{"formula": "NaDyCu₆O₈ (sodium dysprosium copper oxide)", "sg": "Pm3̄, No. 200", "xc": "r²SCANh", "remark": "4f levels left out", "calculated minimum direct energy gap [eV]": 1.97}
{"formula": "LaY₇O₁₂ (lanthanum yttrium oxide)", "sg": "C2/c, No. 15", "xc": "DFT-HSE06", "calculated minimum direct energy gap [eV]": 5.64, "calculated energy gap including spin-orbit interaction [eV]": 5.58, "volumetric mass density [g/cm³]": 5.20, "energy relative to competing phases [meV atom⁻¹]": 13}
{"formula": "Lu2(CN2)3", "sg": "R-3c", "xc": "DFT-r2SCAN", "calculated minimum direct energy gap [eV]": 4.59}
{"formula": "Cd₂Be₃Se₄S", "sg": "P1, No. 1", "xc": "DFT-HSE06", "calculated minimum direct energy gap [eV]": 3.26, "calculated energy gap including spin-orbit interaction [eV]": 3.15}
{"formula": "InAsO₄", "sg": "Cmcm, No. 63", "xc": "DFT-HSE06", "calculated minimum direct energy gap [eV]": 3.67, "calculated energy gap including spin-orbit interaction [eV]": 3.49}
{"formula": "BaBiO₃ (barium bismuth oxide)", "sg": "P1̄, No. 2", "xc": "DFT-HSE06", "calculated minimum direct energy gap [eV]": 1.73}
{"formula": "CsMgSiTe3", "sg": "Pbcn", "xc": "DFT-HSE06", "calculated minimum direct energy gap [eV]": 2.75}
{"formula": "Y3TaO7", "sg": "C2221", "xc": "DFT-HSE06", "calculated minimum direct energy gap [eV]": 5.42}
{"formula": "CrWO6", "sg": "C2/m", "xc": "DFT-HSE06", "calculated minimum direct energy gap [eV]": 2.17, "calculated energy gap including spin-orbit interaction [eV]": 2.14}
{"formula": "KHg₂AlS₄ (potassium mercury aluminum sulfide)", "sg": "I4̄2m, No. 121", "xc": "DFT-HSE06", "calculated minimum direct energy gap [eV]": 1.00, "calculated energy gap including spin-orbit interaction [eV]": 0.86}
{"formula": "Ba₃Y₂Zr₂Si₁₆N₂₈", "sg": "P3m1, No. 156", "xc": "DFT-r2SCAN", "calculated minimum direct energy gap [eV]": 2.48}
{"formula": "Mg₃Cd₂Be₅Te₁₀ (magnesium cadmium beryllium telluride)", "sg": "P1, No. 1", "xc": "DFT-HSE06", "calculated minimum direct energy gap [eV]": 3.10, "calculated energy gap including spin-orbit interaction [eV]": 2.69}
{"formula": "Ca₅Y₂O₈ (calcium yttrium oxide)", "sg": "C2/m, No. 12", "xc": "DFT-HSE06", "calculated minimum direct energy gap [eV]": 5.57}
{"formula": "CaZn(AsO₄)(OH)", "sg": "P2₁2₁2₁, No. 19", "xc": "DFT-HSE06", "calculated minimum direct energy gap [eV]": 4.87}
{"formula": "Cs₃Zn₃As₂P", "sg": "Cmcm, No. 63", "xc": "DFT-HSE06", "calculated minimum direct energy gap [eV]": 1.20, "calculated energy gap including spin-orbit interaction [eV]": 1.06}
{"formula": "zinc-blende ZnS", "sg": "F-43m", "lab value": "band gap = 3.68 eV (cubic, 298 K)", "xc": "DFT-HSE06", "calculated minimum direct energy gap [eV]": 3.38}